Simulation summary

formula, case, method, remark, isotropic hyperfine parameter a for In-115 [MHz], principal ¹¹⁵In hyperfine coupling constant of least magnitude [MHz], intermediate-magnitude principal value of the ¹¹⁵In hyperfine tensor [MHz], principal value of A(¹¹⁵In) with the largest magnitude [MHz]
non-crystalline InGaZnO4, "In atom (neighbours O at 2.10, 2.15, 2.18, 2.23, 2.24 and 2.34 Å; nearest metal Ga at 2.98 Å; 4.17 Å from the defect) at interstitial H (charge 0; as H on metal; nearest metals Zn at 1.7 Å, In at 1.9 Å, Ga at 2.8 Å, Zn at 2.8 Å and In at 2.9 Å)", HSE06 on r²SCAN geometries, a learned potential made the glass; the structure isn't a minimum in HSE06; this method's Ga and In couplings were 30 to 70% too small in two measured radicals; the isotropic part lacks core polarization; this form is never the stable one in HSE06, -37.5, -36.6, -37.7, -38.3